Computed values

Ca2GaGe (space group Amm2) / r2SCAN / bare conduction-electron plasma energy Ep 2.61 eV / minimum principal-axis bare plasma energy ħω_p,min 1.29 eV / lowest plasmon frequency 12.56 eV / onset of interband transitions 0.39 eV / solar absorptance of an opaque sample 55 % / luminous transmittance of a 10 nm thick film 27 %
Ba2MgAu2 (space group Ibam) / r2SCAN / bare conduction-electron plasma energy Ep 2.13 eV / minimum principal-axis bare plasma energy ħω_p,min 1.88 eV / lowest plasmon frequency 3.52 eV / transparency bandwidth above the plasmon resonance 0.00 eV / plasmonic FOM (−Re ε/Im ε) at 633 nm 0.57 / solar absorptance of an opaque sample 40 %